Calculated properties

Crystal	Symmetry	Method	Result
MnS	I-4m2	PBEsol+DMFT	largest persistent d-electron local moment in the paramagnet 4.782 μB; maximum short-time (τ = 0) d-shell moment 4.804 μB
ScNbAl₄	No. 216	PBEsol+DMFT	largest persistent d-electron local moment in the paramagnet 0.056 μB; maximum short-time (τ = 0) d-shell moment 1.754 μB; quasiparticle mass enhancement 1.082
TiSiC₂	No. 156	PBEsol+DMFT	largest persistent d-electron local moment in the paramagnet 0.038 μB; maximum short-time (τ = 0) d-shell moment 1.462 μB
HfNi₂Si₂	No. 139	PBEsol+DMFT	largest persistent d-electron local moment in the paramagnet 0.046 μB; maximum short-time (τ = 0) d-shell moment 0.963 μB; quasiparticle mass enhancement 1.132